Simulation summary

## hydroxylated α-cristobalite SiO₂(101) (4.9 OH/nm², single silanols), etch step (*NH)2(*O)SiF + HF(g) + HF(g) → (*NH)2SiF2 + *OH + HF(g) (HF breaking the Si-O back bond, with a second HF as the proton's relay; NH in place of two of the site's O neighbours), 1.63 nm² cell
r2SCAN+rVV10 results
change in supercell dipole along the outward surface normal, from the pre-reaction surface to the post-reaction surface free of gaseous products: 0.20 e Å

## (2×1) dimer reconstruction of silicon (100) bearing one chemisorbed hydrogen atom on each dimer atom, reaction Si-H* + InCl3 → Si-InCl2* + HCl (ligand exchange on a hydrogen-ended surface), 1.18 nm² cell
r2SCAN+rVV10 results
remark: other bonds change too
transition-state shift in the cell's outward dipole with respect to the surface before the reaction step: -0.76 e Å
q_Hirshfeld(reacting Si) at the TS: 0.01 e
q_Hirshfeld(reacting H) at the TS: 0.00 e
q_Hirshfeld(reacting In) at the TS: 0.40 e
q_Hirshfeld(reacting Cl) at the TS: -0.10 e
Δμ⊥ per cell after the step vs. the surface before it (positive outward, any gas product removed): -0.54 e Å